Calculated properties

In:HfO2 in the antipolar Pbca phase, 6.25 cation% In, with compensating V_O on 1.56% of O sites, polar-phase (111) in-plane lattice, ε_∥ = +2%, this phase in its lowest-energy epitaxial orientation, single quasirandom Hf30In2O63 supercell; r²SCAN (remark: not checked against measurements); total energy relative to the ferroelectric orthorhombic (Pca2_1) film -7.9 meV per formula unit
polar orthorhombic (Pca21) HfO2 with Sr on 6.25% of the cation sites and compensating vacancies on 3.12% of the O sites, clamped to the polar phase's (111) plane at -2% biaxial strain, in its own lowest orientation, one quasi-random Hf30Sr2O62 cell; r2SCAN+rVV10 (remark: not checked against measurements); total energy relative to the ferroelectric orthorhombic (Pca2_1) film 0.0 meV per formula unit
t-HfO2:Sc (P42/nmc) with 6.25% Sc on the cation sublattice and 1.56% charge-compensating V_O on the O sublattice, polar-phase (111) in-plane lattice, ε_∥ = +3%, this phase in its lowest-energy epitaxial orientation, single quasirandom Hf30Sc2O63 supercell; LDA (remark: the same calculation in r2SCAN+rVV10 missed its lab check; the tetragonal cell is distorted, and is tetragonal only on average); total energy relative to the ferroelectric orthorhombic (Pca2_1) film -1.2 meV per formula unit
antipolar orthorhombic (Pbca) ZrO2 with Y on 12.5% of the cation sites and compensating vacancies on 3.12% of the O sites, clamped to the polar phase's (111) plane at 0% biaxial strain, in its own lowest orientation, one quasi-random Zr28Y4O62 cell; HSE06 on r2SCAN+rVV10 geometries (remark: not checked against measurements; a more distorted form of the stress-free polar phase is lower); total energy relative to the ferroelectric orthorhombic (Pca2_1) film -15.4 meV per formula unit
Ga:ZrO2 in the antipolar Pbca phase, 6.25 cation% Ga, with compensating V_O on 1.56% of O sites, polar-phase (001) in-plane lattice, ε_∥ = -3%, this phase in its lowest-energy epitaxial orientation, single quasirandom Zr30Ga2O63 supercell; HSE06 on r2SCAN+rVV10 geometries (remark: not checked against measurements); total energy relative to the ferroelectric orthorhombic (Pca2_1) film -53.2 meV per formula unit
Gd-doped polar orthorhombic HfO2 (Pca2₁) with Gd on 6.25% of cation sites and charge-compensating vacancies on 1.56% of O sites, polar-phase (111) in-plane lattice, ε_∥ = -3%, this phase in its lowest-energy epitaxial orientation, single quasirandom Hf30Gd2O63 supercell; r²SCAN (remark: not checked against measurements); total energy relative to the ferroelectric orthorhombic (Pca2_1) film -4.8 meV per formula unit
polar orthorhombic (Pca21) Hf0.5Zr0.5O2 with N on 3.12% of the anion sites and compensating vacancies on 1.56% of the O sites, clamped to the polar phase's (111) plane at -2% biaxial strain, in its own lowest orientation, one quasi-random Hf16Zr16O61N2 cell; HSE06 on r2SCAN+rVV10 geometries (remark: not checked against measurements); total energy relative to the ferroelectric orthorhombic (Pca2_1) film -0.1 meV per formula unit
polar orthorhombic (Pca21) Hf0.5Zr0.5O2 with uncompensated vacancies on 1.56% of the O sites, clamped to the polar phase's (111) plane at 0% biaxial strain, in its own lowest orientation, one quasi-random Hf16Zr16O63 cell; HSE06 on r2SCAN+rVV10 geometries (remark: not checked against measurements); total energy relative to the ferroelectric orthorhombic (Pca2_1) film 0.0 meV per formula unit
vacancy-compensated Be-doped HfO2 (monoclinic, P21/c) with 3.12% Be on cation sites and 1.56% vacancies on O sites, polar-phase (001) in-plane lattice, ε_∥ = +2%, this phase in its lowest-energy epitaxial orientation, single quasirandom Hf31BeO63 supercell; HSE06 on r2SCAN+rVV10 geometries (remark: not checked against measurements); total energy relative to the ferroelectric orthorhombic (Pca2_1) film -94.5 meV per formula unit
antipolar orthorhombic (Pbca) Hf0.5Zr0.5O2 with Sn on 6.25% of the cation sites, clamped to the polar phase's (001) plane at -2% biaxial strain, in its own lowest orientation, one quasi-random Hf15Zr15Sn2O64 cell; PBEsol (remark: not checked against measurements); total energy relative to the ferroelectric orthorhombic (Pca2_1) film -39.0 meV per formula unit
Ba:Hf0.5Zr0.5O2 in the antipolar Pbca phase, 3.12 cation% Ba, with compensating V_O on 1.56% of O sites, polar-phase (111) in-plane lattice, ε_∥ = -2%, this phase in its lowest-energy epitaxial orientation, single quasirandom Zr16Hf15BaO63 supercell; HSE06 on r2SCAN+rVV10 geometries (remark: not checked against measurements); total energy relative to the ferroelectric orthorhombic (Pca2_1) film -25.3 meV per formula unit
tetragonal (P42/nmc) HfO2 with Lu on 6.25% of the cation sites and compensating vacancies on 1.56% of the O sites, clamped to the polar phase's (111) plane at +2% biaxial strain, in its own lowest orientation, one quasi-random Hf30Lu2O63 cell; r²SCAN (remark: the same calculation in r2SCAN+rVV10 missed its lab check; the tetragonal cell is distorted, and is tetragonal only on average); total energy relative to the ferroelectric orthorhombic (Pca2_1) film 19.3 meV per formula unit
Be-doped polar orthorhombic ZrO2 (Pca2₁) with Be on 3.12% of cation sites and charge-compensating vacancies on 1.56% of O sites, polar-phase (111) in-plane lattice, ε_∥ = -2%, this phase in its lowest-energy epitaxial orientation, single quasirandom Zr31BeO63 supercell; PBEsol (remark: not checked against measurements); total energy relative to the ferroelectric orthorhombic (Pca2_1) film 0.0 meV per formula unit
La-doped polar orthorhombic ZrO2 (Pca2₁) with La on 6.25% of cation sites and charge-compensating vacancies on 1.56% of O sites, polar-phase (111) in-plane lattice, ε_∥ = -2%, this phase in its lowest-energy epitaxial orientation, single quasirandom Zr30La2O63 supercell; LDA (remark: not checked against measurements); total energy relative to the ferroelectric orthorhombic (Pca2_1) film -0.7 meV per formula unit
monoclinic P21/c ZrO2, in-plane cell vectors of the polar phase's (011) plane scaled by -1% biaxial strain, own orientation of lowest energy; HSE06 on r2SCAN+rVV10 geometries (remark: not checked against measurements); total energy relative to the ferroelectric orthorhombic (Pca2_1) film -9.4 meV per formula unit
antipolar orthorhombic (Pbca) HfO2 with Ti on 12.5% of the cation sites, clamped to the polar phase's (111) plane at -2% biaxial strain, in its own lowest orientation, one quasi-random Hf28Ti4O64 cell; r2SCAN+rVV10 (remark: not checked against measurements); total energy relative to the ferroelectric orthorhombic (Pca2_1) film -23.4 meV per formula unit
monoclinic (P21/c) Hf0.5Zr0.5O2 with La on 6.25% of the cation sites and Ta on 6.25% of the cation sites, clamped to the polar phase's (001) plane at -2% biaxial strain, in its own lowest orientation, one quasi-random Hf14Zr14La2Ta2O64 cell; PBEsol (remark: not checked against measurements); total energy relative to the ferroelectric orthorhombic (Pca2_1) film -25.1 meV per formula unit
t-HfO2:Sc (P42/nmc) with 12.5% Sc on the cation sublattice and 3.12% charge-compensating V_O on the O sublattice, polar-phase (111) in-plane lattice, ε_∥ = 0%, this phase in its lowest-energy epitaxial orientation, single quasirandom Hf28Sc4O62 supercell; PBEsol (remark: the same calculation in r2SCAN+rVV10 missed its lab check; the tetragonal cell is distorted, and is tetragonal only on average); total energy relative to the ferroelectric orthorhombic (Pca2_1) film 11.3 meV per formula unit
Sr-doped polar orthorhombic Hf0.5Zr0.5O2 (Pca2₁) with Sr on 3.12% of cation sites and charge-compensating vacancies on 1.56% of O sites, polar-phase (111) in-plane lattice, ε_∥ = +1%, this phase in its lowest-energy epitaxial orientation, single quasirandom Zr16Hf15SrO63 supercell; r2SCAN+rVV10 (remark: not checked against measurements); total energy relative to the ferroelectric orthorhombic (Pca2_1) film 0.0 meV per formula unit
t-Hf0.5Zr0.5O2:Zn (P42/nmc) with 3.12% Zn on the cation sublattice and 1.56% charge-compensating V_O on the O sublattice, polar-phase (001) in-plane lattice, ε_∥ = -2%, this phase in its lowest-energy epitaxial orientation, single quasirandom Zr16Hf15ZnO63 supercell; LDA (remark: the same calculation in r2SCAN+rVV10 missed its lab check); total energy relative to the ferroelectric orthorhombic (Pca2_1) film 11.0 meV per formula unit
t-HfO2:Mg (P42/nmc) with 6.25% Mg on the cation sublattice and 3.12% charge-compensating V_O on the O sublattice, polar-phase (111) in-plane lattice, ε_∥ = 0%, this phase in its lowest-energy epitaxial orientation, single quasirandom Hf30Mg2O62 supercell; r2SCAN+rVV10 (remark: this method missed its lab check; the tetragonal cell is distorted, and is tetragonal only on average); total energy relative to the ferroelectric orthorhombic (Pca2_1) film 18.1 meV per formula unit
polar orthorhombic (Pca21) HfO2 with Y on 6.25% of the cation sites and compensating vacancies on 1.56% of the O sites, clamped to the polar phase's (001) plane at -2% biaxial strain, in its own lowest orientation, one quasi-random Hf30Y2O63 cell; PBEsol (remark: not checked against measurements); total energy relative to the ferroelectric orthorhombic (Pca2_1) film -23.8 meV per formula unit
tetragonal (P42/nmc) Hf0.5Zr0.5O2 with uncompensated O vacancies on 3.12% of the O sites, polar-phase (111) in-plane lattice, ε_∥ = 0%, this phase in its lowest-energy epitaxial orientation, single quasirandom Hf16Zr16O62 supercell; LDA (remark: the same calculation in r2SCAN+rVV10 missed its lab check); total energy relative to the ferroelectric orthorhombic (Pca2_1) film 32.2 meV per formula unit
La:HfO2 in the antipolar Pbca phase, 6.25 cation% La, with compensating V_O on 1.56% of O sites, polar-phase (111) in-plane lattice, ε_∥ = -3%, this phase in its lowest-energy epitaxial orientation, single quasirandom Hf30La2O63 supercell; r²SCAN (remark: not checked against measurements); total energy relative to the ferroelectric orthorhombic (Pca2_1) film 0.2 meV per formula unit